Compound, Space group, Functional, Al 3p orbital occupancy per atom, "Aluminum 3p band centre (filled states only, Fermi level at zero) [eV]"
monoclinic Al14Ca13, "C2/m, no. 12", DFT-r2SCAN, 2.9, -1.97